DFT results

- Ga4TeSe3 (#156), point defect Bi_{Te}, 1 out of 4: PBE+D3(BJ) lattice constant a 3.836 Å, lattice constant c 16.20 Å, mean distance from the doped site to its 3 nearest neighbours 2.740 Å, change in volume per atom -0.197 %
- In3GaAs2Sb2 (Cm): r2SCAN meta-GGA lattice constant a 14.59 Å, lattice constant b 4.401 Å, lattice constant c 7.646 Å, density 5.546 g/cm³, mean distance to the nearest neighbour 2.606 Å, β of the conventional cell 99.96 °
- CuZr2Sb3 (#115), neutral point defect V_{Sb} (8-fold site), 24-atom supercell: DFT (PBEsol) mean outward shift of the defect site's first shell of neighbours -0.011 Å, largest shift of a host atom 0.061 Å
- ZB InAs, point defect Fe_{In}, 1 out of 16: PBEsol0 (remark: doubtful) net spin moment of the cell 5 μB